First-principles data

r2SCAN+rVV10 gives hexagonal Rb3Bi in P63/mmc an electric field gradient (EFG) V<sub>zz</sub> at bismuth nuclei of 7.12 ×10²¹ V/m², a bismuth electric field gradient (EFG) asymmetry parameter of 0.00, an absolute value of the nuclear quadrupole coupling constant of bismuth of 72.6 MHz and a highest Bi NQR frequency of 12.1 MHz.

r2SCAN meta-GGA gives V7Mo2 in C2/m an enthalpy of formation of -0.1 eV per atom.

r2SCAN meta-GGA gives LiCrAsO in Pmma, orthorhombic a saturation magnetic polarisation J<sub>s</sub> of 0.42 T and a P(E<sub>F</sub>) of 64 %.

r2SCAN meta-GGA gives Ba<sub>2</sub>AgZn<sub>3</sub> in Fmmm, orthorhombic a mean Bader basin volume V<sub>Bader</sub> of Ba of 29.9 Å³, a mean Bader basin volume V<sub>Bader</sub> of Ag of 31.2 Å³ and a mean Bader basin volume V<sub>Bader</sub> of Zn of 27.0 Å³.

r2SCAN meta-GGA gives RhCuZn<sub>4</sub> in Cmcm, orthorhombic a density of electronic states at ε<sub>F</sub> of 0.36 per eV per atom.

r2SCAN meta-GGA predicts that K<sub>3</sub>ClF<sub>6</sub> in P2<sub>1</sub>/c, monoclinic has an effective electron mass in the b direction of 24 m_e.

r2SCAN meta-GGA gives Hf<sub>2</sub>SbAs in P6<sub>3</sub>/mmc, hexagonal a ⟨ε<sub>2</sub>^inter⟩ (800–2500 nm) of 34.

r2SCAN meta-GGA predicts that ScNiPdZn in F-43m, cubic has a scandium 3d occupation number per atom of 2.0, a band center ε_3d − E<sub>F</sub> of occupied Sc states of -2.57 eV, a nickel 3d occupation number per atom of 9.0, a band center ε_3d − E<sub>F</sub> of occupied Ni states of -1.74 eV, a palladium 4d occupation number per atom of 9.4 and a band center ε_4d − E<sub>F</sub> of occupied Pd states of -3.72 eV.

r2SCAN meta-GGA predicts that Tm<sub>5</sub>Re<sub>2</sub>O<sub>12</sub> in C2/m, monoclinic has a hole effective mass along the b axis of 0.60 m_e, a hole effective mass along the a axis of 3.7 m_e and an out-of-plane hole effective mass (⊥ ab) of 50 m_e.

r2SCAN meta-GGA predicts that Mg3PdBi in P21/m has a wavelength of the dip in reflectivity of 440 nm and a reflectance at the dip of 52 %.

r2SCAN meta-GGA predicts that La<sub>2</sub>AlSn<sub>2</sub> in Immm, orthorhombic has a plasma frequency ω<sub>p</sub> of 3.24 eV, a r.m.s. Fermi speed of 5.62 ×10⁵ m/s, an interconnect figure of merit ρλ of 28.4 ×10⁻¹⁶ Ω m², a lowest plasma frequency ω<sub>p</sub> of 2.26 eV, an ω<sub>p</sub>,max of 4.39 eV and a product of resistivity and electron mean free path along the most favourable axis of 17.4 ×10⁻¹⁶ Ω m².

r2SCAN+rVV10 gives Pb3TcO6 in Cmc21 a Néel temperature of 6.1 K, a mean-field transition temperature T<sub>MF</sub> of 10 K, a Weiss temperature θ<sub>W</sub> of -8.3 K, a magnon bandwidth of 9.5 meV and a spin-wave velocity v<sub>sw</sub> (maximum) of 4.5 km/s.